DFT results

Al substituting for W at the (103)[010] symmetric tilt grain boundary in C11b WSi2, one solute atom per 1.00 nm² / r2SCAN (remark: not checked against measurements) / lowest segregation energy, referenced to a substitutional site in bulk WSi2 (negative values favour segregation) -1.08 eV